We ran r2SCAN on trigonal TiZr$_{3}$Sb$_{2}$P$_{2}$ (P3m1) and found that its absorption cross section per particle volume (C$_{abs}$/V) for a small sphere immersed in water, 400 to 700 nm is 12 μm²/μm³ and its absorption cross section per particle volume (C$_{abs}$/V) for a small sphere immersed in water, 700 to 1350 nm is 5.8 μm²/μm³.